Calculated properties

Ca$_2$AlBiO$_6$ (space group P2$_1$/c, No. 14) by DFT (PBEsol) => formation energy -2.37 eV per atom
AuGaSe2 (space group I-42m) by r2SCAN+D3(BJ)-ATM+SOC (remark: doubtful: it includes the strain energy of another functional's geometry) => formation energy -0.38 eV per atom
YZn$_2$Ge$_2$ (space group Cmcm, No. 63) by r2SCAN meta-GGA => formation energy -0.41 eV per atom
Sn5Ge3O8 (space group Pmm2) by r2SCAN+rVV10 => formation energy -1.34 eV per atom
TaVO$_5$ (space group Pnma, No. 62) by HSE06 hybrid DFT (remark: doubtful: it includes the strain energy of another functional's geometry) => formation energy -2.76 eV per atom
ScTiGe$_4$ (space group Amm2, No. 38) by HSE06 hybrid DFT (remark: doubtful: it includes the strain energy of another functional's geometry) => formation energy -0.51 eV per atom
NbTi$_2$SiC$_4$ (space group P3m1, No. 156) by optB88-vdW (remark: doubtful: it includes the strain energy of another functional's geometry) => formation energy -0.19 eV per atom
Ba$_2$Pd$_6$GaAs (space group R$\bar{3}$m, No. 166) by DFT (PBEsol) => formation energy -0.63 eV per atom
LaPtBN (space group P4/nmm, No. 129) by HSE06 hybrid DFT (remark: doubtful: it includes the strain energy of another functional's geometry) => formation energy -1.21 eV per atom
ordered AlP$_{0.4}$As$_{0.6}$ (space group C2, No. 5) by PET-MAD-S 1.6 (machine-learned potential) => formation energy -0.66 eV per atom
Sn5Si3Ge8 (space group Pm) by optB88-vdW => formation energy 0.13 eV per atom
Nb$_2$MoGe$_2$ (space group P4/mbm, No. 127) by HSE06 hybrid DFT => formation energy -0.38 eV per atom